Calculated properties

Calculations on interstitial H near the interface of orthorhombic HfO2(100) on amorphous SiO2 (4.0 Å into the orthorhombic HfO2 from interface 2, bonded to 1 O at charge +1, bonded to 3 Hf at charge -2) with hybrid DFT (HSE06) (remark: one site in one model; one charge is only metastable; its depth differs with its charge; this method missed its lab check; includes rebonding) yield a vertical level above valence band of orthorhombic HfO2 (charge -2 to -1) of 4.34 eV, a relaxation energy after the vertical transition (charge -2 to -1) of 1.84 eV and a mass-weighted displacement ΔQ between the charge states (-1/-2) of 7.0 amu^½ Å.